crystal; space group; system; theory; result
orthorhombic Ti2SiGeO8; No. 71; +1.5% biaxial strain parallel to (001), zero out-of-plane strain; r²SCAN; "average nearest-neighbor distance 1.865 angstrom; shortest Ge–neighbor distance in the first coordination shell 1.906 angstrom; longest center-to-vertex distance in the Ge coordination polyhedron 1.924 angstrom"
trigonal cadmium mercury sulfide (Cd3HgS4); No. 156; under uniaxial strain of +2% in the [11-20] direction, other dimensions fixed; r²SCAN; "average nearest-neighbor distance 2.567 angstrom; shortest Hg–neighbor distance in the first coordination shell 2.581 angstrom; longest center-to-vertex distance in the Hg coordination polyhedron 2.590 angstrom"
Hf2ZrNb2N5; R-3m; +2% biaxial strain in the (0001) plane, other dimensions held; PBE; "average nearest-neighbor distance 2.270 angstrom; shortest N–neighbor distance in the first coordination shell 2.257 angstrom; longest center-to-vertex distance in the N coordination polyhedron 2.348 angstrom"
HfNBr; -; sheet; PBE; "average nearest-neighbor distance 2.339 angstrom; z_max − z_min of the atomic positions 5.898 angstrom; cell parameter a 3.575 angstrom; b lattice parameter 4.129 angstrom; average distance from the Hf site to its 4 nearest neighbors 2.135 angstrom"
InGa3O6; Cm; -3% uniaxial strain along [100], other dimensions held; PBE; "average nearest-neighbor distance 1.897 angstrom; shortest O–neighbor distance in the first coordination shell 1.838 angstrom; longest center-to-vertex distance in the O coordination polyhedron 2.206 angstrom"
LiBiHf2O6; P4/mmm; on the lattice of LiBiTi2O6; PBE; "average nearest-neighbor distance 2.089 angstrom; average distance from the Hf site to its 6 nearest neighbors 1.957 angstrom"
HfPtSe2Te2; -; 2D form, +0.75% in-plane biaxial strain; LDA; "average nearest-neighbor distance 2.585 angstrom; z_max − z_min of the atomic positions 3.416 angstrom; shortest Te–neighbor distance in the first coordination shell 2.641 angstrom; longest center-to-vertex distance in the Te coordination polyhedron 2.931 angstrom"
rhombohedral gallium aluminum antimonide (GaAlSb2); No. 160; +2.4% biaxial strain parallel to (0001), zero out-of-plane strain; PBEsol; "average nearest-neighbor distance 2.685 angstrom; shortest Al–neighbor distance in the first coordination shell 2.694 angstrom; longest center-to-vertex distance in the Al coordination polyhedron 2.709 angstrom"